{"formula": "Th(SO4)(TeO3)", "sg": "P21/c", "xc": "DFT-r2SCAN", "mean Bader charge (Th) [e]": 2.96, "mean Bader charge (Te) [e]": 2.41, "mean Bader charge (S) [e]": 4.11, "mean Bader charge (O) [e]": -1.35}
{"formula": "YScZn", "sg": "P63/mmc", "xc": "DFT-r2SCAN", "mean Bader charge (Y) [e]": 1.31, "mean Bader charge (Sc) [e]": 1.06, "mean Bader charge (Zn) [e]": -2.37}
{"formula": "Sc2V4Ge3C3", "sg": "C2/c", "xc": "DFT-r2SCAN", "mean Bader charge (Sc) [e]": 1.59, "mean Bader charge (V) [e]": 1.28, "mean Bader charge (Ge) [e]": -0.91, "mean Bader charge (C) [e]": -1.85}
{"formula": "YIn2F4", "sg": "I4/mmm", "xc": "DFT-r2SCAN", "mean Bader charge (Y) [e]": 2.42, "mean Bader charge (In) [e]": 0.41, "mean Bader charge (F) [e]": -0.81}
{"formula": "Sc4NiAl3", "sg": "P4/mmm", "xc": "DFT-r2SCAN", "mean Bader charge (Sc) [e]": 1.35, "mean Bader charge (Ni) [e]": -1.66, "mean Bader charge (Al) [e]": -1.24}
{"formula": "Mo4Rh3Pt2", "sg": "C2/m", "xc": "DFT-r2SCAN", "mean Bader charge (Mo) [e]": 0.79, "mean Bader charge (Rh) [e]": -0.45, "mean Bader charge (Pt) [e]": -0.92}
{"formula": "Sc4FeAu3", "sg": "P4/mmm", "xc": "DFT-r2SCAN", "mean Bader charge (Sc) [e]": 1.57, "mean Bader charge (Fe) [e]": -1.37, "mean Bader charge (Au) [e]": -1.64}
{"formula": "C10H12F2O2S", "sg": "P21", "xc": "r2SCAN+rVV10", "mean Bader charge (C) [e]": 0.12, "mean Bader charge (H) [e]": 0.12, "mean Bader charge (O) [e]": -1.27, "mean Bader charge (S) [e]": 1.30, "mean Bader charge (F) [e]": -0.68}
{"formula": "Ta4W2Al3C3", "sg": "C2/c", "xc": "DFT-r2SCAN", "mean Bader charge (Ta) [e]": 1.09, "mean Bader charge (W) [e]": -0.01, "mean Bader charge (Al) [e]": 0.39, "mean Bader charge (C) [e]": -1.84}
{"formula": "CaBiTiO5", "sg": "P21/c", "xc": "DFT-r2SCAN", "mean Bader charge (Ca) [e]": 1.63, "mean Bader charge (Bi) [e]": 2.20, "mean Bader charge (Ti) [e]": 2.25, "mean Bader charge (O) [e]": -1.22}
{"formula": "Sr2SiSe4", "sg": "Pnma", "xc": "r2SCAN+rVV10", "mean Bader charge (Sr) [e]": 1.54, "mean Bader charge (Si) [e]": 2.27, "mean Bader charge (Se) [e]": -1.34}
{"formula": "Zr3Ta2C5", "sg": "R-3m", "xc": "DFT-r2SCAN", "mean Bader charge (Zr) [e]": 1.98, "mean Bader charge (Ta) [e]": 2.04, "mean Bader charge (C) [e]": -2.00}
{"formula": "Sc5ZrRh6", "sg": "Cmmm", "xc": "DFT-r2SCAN", "mean Bader charge (Sc) [e]": 1.58, "mean Bader charge (Zr) [e]": 1.63, "mean Bader charge (Rh) [e]": -1.59}
{"formula": "C13H10F2N2O3", "sg": "P-1", "xc": "r2SCAN+rVV10", "mean Bader charge (C) [e]": 0.42, "mean Bader charge (H) [e]": 0.23, "mean Bader charge (O) [e]": -1.24, "mean Bader charge (N) [e]": -1.35, "mean Bader charge (F) [e]": -0.69}
{"formula": "Ca3NiIn3Ge2", "sg": "P-62m", "xc": "DFT-r2SCAN", "mean Bader charge (Ca) [e]": 1.35, "mean Bader charge (Ni) [e]": -0.83, "mean Bader charge (In) [e]": -0.14, "mean Bader charge (Ge) [e]": -1.41}
{"formula": "Na3SrEu2Bi3", "sg": "Amm2", "xc": "r2SCAN+rVV10", "mean Bader charge (Na) [e]": 0.77, "mean Bader charge (Sr) [e]": 1.36, "mean Bader charge (Eu) [e]": 1.23, "mean Bader charge (Bi) [e]": -2.04}